Simulation summary

Task: estimate the LDA result for Y–Ge co-doped polar o-phase ZrO2 (Pca2_1) with Y on 6.25% and Ge on 3.12% of cation sites, compensated by vacancies on 1.56% of O sites (fully relaxed, one Zr29Y2GeO63 special quasirandom structure (SQS), single-domain, x_1 along the long axis and x_3 along P, with P referenced to fluorite) (remark: not checked against measurements).
Answer: piezoelectric strain constant d31 -0.2 pm/V, piezoelectric strain constant d32 -2.8 pm/V, piezoelectric strain constant d15 0.0 pm/V and piezoelectric strain constant d24 10.6 pm/V

Q: What does r2SCAN+rVV10 give for WCl5(ads) on β-Si3N4(0001), surface termination 6.0 NH2/nm² + 6.0 NH/nm² (intact molecule, surface coverage 0.67 nm^-2) (remark: not checked against measurements)?
A: The energy of adsorption, negative when adsorption is favorable is -1.59 eV.